Calculated properties

[r2SCAN on r2SCAN+rVV10 geometries] clean Ru(0001), surface Ru atom (bonded to 9 Ru, and to N of the adsorbate; 0.1 Å above the adsorbate-free surface's top heavy atom) beside intact adsorbed Hf(NEtMe)4, coverage 0.63 per nm²: Bader charge of Ru (ground state) = 0.00 e, Bader charge of Ru (with the core hole, counting its charge) = -0.26 e